DFT results

compound  space group  system  method  remark  result
cubic NiSi₂  Fm3̄m, cubic  brittle cleavage parallel to the (111) crystallographic plane, CaF2-type, interlayer spacing 1.55 Å at the cut, Si termination on both faces  r²SCAN  -  unrelaxed separation energy at an opening displacement of 0.15 Å 0.145 J/m2; unrelaxed separation energy at an opening displacement of 0.3 Å 0.462 J/m2; unrelaxed separation energy at an opening displacement of 0.39 Å 0.682 J/m2; unrelaxed separation energy at an opening displacement of 0.45 Å 0.827 J/m2; unrelaxed separation energy at an opening displacement of 0.6 Å 1.164 J/m2; unrelaxed separation energy at an opening displacement of 0.8 Å 1.522 J/m2
pristine W(100)  -  one impact of a neutral 8 eV He atom, incident along the normal, on a line that passes 0.35 Å from W 1.5 Å below the top and 1.87 Å from W 3.1 Å below the top, slab at 0 K, at the moment of the greatest force on the projectile  r²SCAN molecular dynamics  one trajectory, not a mean  F_projectile 18.5 eV/Å; projectile distance to the closest tungsten atom 1.35 Å; projectile depth d below the host's uppermost atom (d < 0 above it) 0.28 Å; kinetic energy of the projectile 0.78 eV
pristine Mo(110)  -  reaction MoO2(acac)2 → C10H13MoO6* + H* (by C-H scission; MoO2(acac)2 = bis(acetylacetonato)dioxomolybdenum), 1.54 nm² surface unit cell  rev-vdW-DF2//r²SCAN+rVV10  r2SCAN+rVV10 missed its lab check on barriers; other bonds change too  E_TS − E(separated reactants) -5.83 eV; largest barrier from a minimum on the path itself 0.19 eV
adsorbed SiH₂Cl₂ on bare amorphous InGaZnO₄  -  coverage 0.86 per nm², reacted: split into SiH2Cl (on O and Zn) and Cl (on Ga), 1 Si-Cl bond opened  rev-vdW-DF2//r²SCAN+rVV10  not checked against measurements; one small patch, and a learned potential made the glass; other products may be lower  reaction energy for chemisorption from the gas, with reaction at the surface (negative = exothermic) -2.51 eV
zinc-blende GeSi  F-43m  Ru on Ge's site, ordered model, neutral, 1e20 defects/cm³  HSE06 (partly with r²SCAN force constants) + T-matrix and Boltzmann transport  the same calculation in r2SCAN missed its lab check; from a small supercell, whose images affect the defect strongly; the real, disordered material conducts heat much less well  average phonon-defect scattering rate at 0.5 THz due to force-constant changes only 0.0043 ns⁻¹; average phonon-defect scattering rate at 1 THz due to force-constant changes only 0.065 ns⁻¹; average phonon-defect scattering rate at 1.5 THz due to force-constant changes only 0.32 ns⁻¹; average phonon-defect scattering rate at 2 THz due to force-constant changes only 1.3 ns⁻¹; average phonon-defect scattering rate at 3 THz due to force-constant changes only 37 ns⁻¹; average phonon-defect scattering rate at 4 THz due to force-constant changes only 35 ns⁻¹
polar orthorhombic (Pca21) HfO2 with Al on 6.25% of the cation sites and compensating vacancies on 1.56% of the O sites  -  stress-free, one quasi-random Hf30Al2O63 cell  LDA  not checked against measurements  lattice constant a 5.167 Å; unit-cell dimension along the b axis 4.959 Å; c-axis lattice parameter 4.987 Å
the gas-phase dissociation GaMe(NEt2) → GaMe + NEt2  -  -  PBE0-D3(BJ)//ωB97X-D3(BJ)  not checked against measurements  BDE at 0 K 1.50 eV
gas-phase ion-pair process e⁻ + Sc(NH₂)₂ → Sc(NH₂)⁺ + NH₂⁻ + e⁻  -  -  PBE0-D3(BJ)//ωB97X-D3(BJ)  not checked against measurements  reaction threshold energy from thermochemistry at 0 K 9.34 eV